First-principles data

r2SCAN meta-GGA gives YbIn$_{2}$O$_{4}$ (space group C2/m) an electron effective mass m* of 0.26 m_0.

vdW-DF gives Na$_{5}$H$_{4}$F (space group R$\bar{3}$m) ((0001) in-plane biaxial strain of +1%) an electron effective mass m* of 0.54 m_0.

HSE06+D3 predicts that C$_{4}$H$_{15}$B$_{11}$Br$_{6}$Sn (space group P$\bar{1}$) has an electron effective mass m* of 0.93 m_0.

rVV10 predicts that Al$_{2}$TeSe$_{4}$ (space group C2/m) (lattice fixed to that of Ga$_{2}$TeSe$_{4}$) has an electron effective mass m* of 0.24 m_0.

DFT (PBEsol) gives high-pressure clinoenstatite (magnesium metasilicate) (space group C2/c) ((100) in-plane biaxial strain of +1%) an electron effective mass m* of 0.40 m_0.

HSE06 hybrid DFT predicts that LiAlS2 (space group R-3m) has an electron effective mass m* of 0.50 m_0.

GFN1-xTB (tight binding) predicts that GeSi$_{5}$ (space group P2/c) (biaxially strained by +3% in the (001) plane, cell otherwise fixed) has an electron effective mass m* of 0.32 m_0.

DFT (PBEsol) gives In5AlAs2P4 (space group P1) an electron effective mass m* of 0.06 m_0.

r2SCAN meta-GGA gives 1:2 ordered perovskite barium magnesium tantalate (under an applied pressure of 6 GPa) an electron effective mass m* of 0.70 m_0.

WC predicts that Cs$_{2}$TlCl$_{5}$ (space group I4mm) (uniaxial ε_[110] = +1.5%, ε$_{⊥}$ = 0) has an electron effective mass m* of 0.75 m_0.

DFT (PBEsol) gives RbKSc2S4 (space group P-6m2) an electron effective mass m* of 0.66 m_0.

DFT-LDA predicts that C2N2O6S2 (space group C2/c) (at 1.5 GPa) has an electron effective mass m* of 3.48 m_0.

r2SCAN meta-GGA gives silver metagermanate (space group Cc) an electron effective mass m* of 0.43 m_0.

DFT-LDA gives Au$_{2}$HgSiS$_{3}$Se (space group Cm) (lattice fixed to that of Ag$_{2}$HgSiS$_{3}$Se) (remark: doubtful) an electron effective mass m* of 0.30 m_0.

r2SCAN meta-GGA gives Pb$_{2}$Cd$_{4}$Se$_{3}$Te$_{3}$ (space group Cm) (under an applied pressure of 3 GPa) an electron effective mass m* of 0.45 m_0.

TASK gives CH$_{4}$N$_{2}$O (space group P2$_{1}$2$_{1}$2) (under an applied pressure of 1 GPa) (remark: doubtful) an electron effective mass m* of 4.07 m_0.

r2SCAN+D3(BJ) gives α-nitrogen (space group Pa$\bar{3}$) (under an applied pressure of 1 GPa) (remark: doubtful: the pseudopotential, basis or grid may have caused an error) an electron effective mass m* of 1.41 m_0.

rVV10 predicts that La$_{2}$SiBr$_{2}$ (space group R$\bar{3}$m) has an electron effective mass m* of 0.34 m_0.

HSE06+D3 gives C26H8Br2F14N2O4 (space group P-1) (remark: doubtful: two programs disagree under rVV10) an electron effective mass m* of 3.62 m_0.

DFT (PBEsol) gives Bi2WO6 (space group C2/m) (-3% biaxial strain in the (100) plane) an electron effective mass m* of 1.67 m_0.

HSE06+D3 predicts that C$_{3}$H$_{12}$AlN (space group R3m) (under an applied pressure of 2 GPa) (remark: doubtful) has an electron effective mass m* of 1.67 m_0.

rev-vdW-DF2 gives Cu2SO4 (space group P2/c) an electron effective mass m* of 0.69 m_0.

r2SCAN meta-GGA gives Pb$_{2}$STe (space group R3m) ((0001) in-plane biaxial strain of +1%) an electron effective mass m* of 0.18 m_0.

PBEsol+D3 predicts that Ca$_{4}$Cd$_{2}$As$_{2}$BiSb (space group Cm) (lattice fixed to that of Ca$_{4}$Mg$_{2}$As$_{2}$BiSb) has an electron effective mass m* of 0.09 m_0.